{"compound": "Al4Ca intermetallic", "space_group": "I4/mmm, tetragonal", "system": "stoichiometric crystal", "method": "PBEsol + transition-state theory with r²SCAN vibrations", "remark": "the same calculation in r2SCAN missed its lab check on diffusion in compounds; a lower path may exist", "activation energy for net-transport (non-tracer) diffusion of whole formula units in the basal plane at 300 °C [eV]": 3.30, "log10 of the mass-transport (not tracer) diffusion coefficient of whole formula units in cm²/s at 100 °C in the basal plane": -42.8, "log10 of the mass-transport (not tracer) diffusion coefficient of whole formula units in cm²/s at 300 °C in the basal plane": -28.2, "log10 of the mass-transport (not tracer) diffusion coefficient of whole formula units in cm²/s at 400 °C in the basal plane": -23.8}
{"compound": "Pd2Si (palladium silicide)", "space_group": "P-62m, hexagonal", "system": "0.2 at.% excess Pd", "method": "RPBE + transition-state theory with r²SCAN vibrations", "remark": "the same calculation in r2SCAN missed its lab check on diffusion in compounds; a lower path may exist; may not be converged with the cell's size; the crystal distorts easily, so it may depend on the cell", "activation energy for net-transport (non-tracer) diffusion of whole formula units in the basal plane at 300 °C [eV]": 1.95}
{"compound": "TiSi", "space_group": "Pnma", "system": "0.2 at.% excess Ti", "method": "RPBE + transition-state theory with r²SCAN vibrations", "remark": "the same calculation in r2SCAN missed its lab check on diffusion in compounds; leaves out a mechanism that could be faster; a lower path may exist", "E_a of the formula-unit net-transport diffusivity (not tracer) at 300 °C, ∥ c [eV]": 3.21, "log10 of the mass-transport (not tracer) diffusion coefficient of whole formula units in cm²/s at 100 °C along the c axis": -45.6, "log10 of the mass-transport (not tracer) diffusion coefficient of whole formula units in cm²/s at 300 °C along the c axis": -30.4, "log10 of the mass-transport (not tracer) diffusion coefficient of whole formula units in cm²/s at 400 °C along the c axis": -26.2}
{"compound": "Ni3Si", "space_group": "Pm-3m", "system": "0.2 at.% excess Si", "method": "r²SCAN + transition-state theory with r²SCAN vibrations", "remark": "this method missed its lab check on diffusion in compounds; uses lower magnetic states in which it wasn't relaxed", "local Arrhenius slope −k_B ∂ln D/∂(1/T) at 300 °C for net-transport, non-tracer D of whole formula units [eV]": 2.25, "common logarithm of the net-transport formula-unit diffusivity (not a tracer diffusivity) in cm²/s at 100 °C": -33.3, "common logarithm of the net-transport formula-unit diffusivity (not a tracer diffusivity) in cm²/s at 300 °C": -22.6, "common logarithm of the net-transport formula-unit diffusivity (not a tracer diffusivity) in cm²/s at 400 °C": -19.7, "pre-exponential factor of the net-transport (non-tracer) diffusion coefficient of whole formula units [cm²/s]": 0.002, "activation volume for net-transport (non-tracer) diffusion of whole formula units [atomic volumes]": 0.84}